First-principles data

Q: What does PBE0-D3(BJ) give for the gas-phase reaction Ir(guan)3 → Ir(guan)2 + guan (guan: N,N'-diisopropyl-2-dimethylamidoguanidinato)?
A: The Ir-N distance to the leaving ligand in the reactant is 2.105 Å, the total Wiberg-Mayer bond order to the leaving ligand is 0.90, the Bader charge on the leaving ligand in the reactant is -0.43 e and the electronic dissociation energy to unrelaxed fragments is 539 kJ/mol.